Ba4Pt (space group No. 221) was studied in r2SCAN, where its Im ε_inter at ħω = 0.5 eV equals 38, its Im ε_inter at ħω = 0.75 eV equals 23, its Im ε_inter at ħω = 1 eV equals 18, its Im ε_inter at ħω = 1.25 eV equals 20, its Im ε_inter at ħω = 1.5 eV equals 12 and its Im ε_inter at ħω = 2 eV equals 11. Sc3TlB (space group No. 221) was studied in r2SCAN, where its stiffness coefficient c11 equals 179 GPa, its stiffness coefficient c12 equals 34.0 GPa and its stiffness coefficient c44 equals 54.4 GPa. BiVO4 (bismuth orthovanadate) (space group No. 15) was studied in r2SCAN, where its electron effective mass m* equals 2.50 m₀. Within r2SCAN, NiSnSb (space group Pmn21) is found to have a stiffness coefficient c11 of 99.4 GPa, a stiffness coefficient c12 of 101 GPa, a stiffness coefficient c13 of 51.3 GPa, a stiffness coefficient c22 of 118 GPa, a stiffness coefficient c23 of 60.4 GPa and a stiffness coefficient c33 of 194 GPa. Within r2SCAN, MoNiPt2 (space group No. 47) is found to have a formation energy of -0.2 eV/atom. ordered Rb0.5K1.5CrO4 (space group No. 164) was studied in r2SCAN, where its mean atoms-in-molecules (AIM) charge on Rb equals 0.88 e, its mean atoms-in-molecules (AIM) charge on K equals 0.89 e, its mean atoms-in-molecules (AIM) charge on Cr equals 2.17 e and its mean atoms-in-molecules (AIM) charge on O equals -0.99 e. Y3Ru2 (space group No. 139) was studied in r2SCAN+rVV10, where its shear modulus of elasticity equals 36.7 GPa, its tensile modulus equals 95.3 GPa, its Poisson ratio equals 0.30, its crystallographic density D_x equals 6.93 g/cm^3, its K equals 75.3 GPa and its universal elastic anisotropy index equals 0.92. Within r2SCAN, La2PdO2 (space group I4/mmm) is found to have a shear modulus of elasticity of 22.0 GPa, a tensile modulus of 59.2 GPa, a Poisson ratio of 0.35, a crystallographic density D_x of 6.69 g/cm^3, a K of 64.1 GPa and a universal elastic anisotropy index of 6.1. Within r2SCAN, MgAg3Al2 (space group No. 123) is found to have a Bader volume averaged over Mg sites of 6.1 Å^3, a Bader volume averaged over Ag sites of 24.1 Å^3 and a Bader volume averaged over Al sites of 11.0 Å^3. Within r2SCAN+rVV10, KIO2Cl2 (space group No. 63) is found to have a size of the I NMR quadrupolar coupling C_Q of 893 MHz, a highest nuclear quadrupole resonance frequency of iodine of 258 MHz, a Cl-site V_zz of 18.7 ×10²¹ V/m², a η of the EFG at Cl of 0.03, a size of the Cl NMR quadrupolar coupling C_Q of 36.9 MHz and a highest nuclear quadrupole resonance frequency of chlorine of 18.5 MHz. Within r2SCAN, SrScZn2Ga2 (space group P-3m1) is found to have a 4p orbital population per Ga atom (occupied states) of 3.3 and a normalized first moment of the occupied Ga 4p projected density of states about E_F of -2.31 eV. YCo2Cu (space group No. 160) was studied in r2SCAN, where its Im ε_inter at ħω = 0.5 eV equals 45, its Im ε_inter at ħω = 0.75 eV equals 35, its Im ε_inter at ħω = 1 eV equals 34, its Im ε_inter at ħω = 1.25 eV equals 28, its Im ε_inter at ħω = 1.5 eV equals 27 and its Im ε_inter at ħω = 2 eV equals 19.